First-principles data

Q: What does DFT-HSE06 give for interstitial B (Bᵢ) in monoclinic hafnia [P2₁/c, monoclinic] (net spin 0 μB at charge +3 and 1 μB at charge +2, in a metastable form at charge +2) (remark: one charge is never the lowest (negative U); from an extrapolated curve; such values missed their lab check)?
A: The relaxation energy (charge +2, from the geometry of charge +3) is 0.91 eV and the Huang Rhys factor (charge +2, from the geometry of charge +3) is 28.

Task: estimate the DFT-HSE06 result for Ta on Al's site in α-Al2O3 [R-3c] (in its lowest form at each charge) (remark: the supercell may bias an open shell's anisotropy; not checked against measurements).
Answer: transition level above the valence band top at a hydrostatic volume change of -1.5% (+2/+1) 4.414 eV, transition level above the valence band top at a hydrostatic volume change of +1.5% (+2/+1) 4.429 eV, transition level above the valence band top at -2% biaxial strain in the (001) plane (+2/+1) 4.367 eV, transition level above the valence band top at +2% biaxial strain in the (001) plane (+2/+1) 4.241 eV, transition level above the valence band top at -1% strain under uniaxial stress along [100] in the most favourable orientation (+2/+1) 4.391 eV and transition level above the valence band top at +1% strain under uniaxial stress along [100] in the most favourable orientation (+2/+1) 4.375 eV